Computed values

r2SCAN gives an isolated Co impurity in ScHf6N8 (space group Fm-3m) a solution energy of Co of 1.18 eV, an enthalpy of solution of Co at saturation of 1.22 eV and a relaxation volume of the Co solute of -5.5 Å3.